Simulation summary

beta-Si3N4, Sb_Si center, M_tot = 1 μ_B at q = 0, M_tot = 0 μ_B at q = -1, metastable state at q = -1
functional: r²SCAN + one-dimensional multiphonon theory with HSE06 coupling
remark: one charge is never the lowest (negative U); other routes probably dominate; such values missed their lab check badly, and real capture can be far faster
direct NMP hole capture cross section, 300 K, charge state -1: 1.6e-20 cm²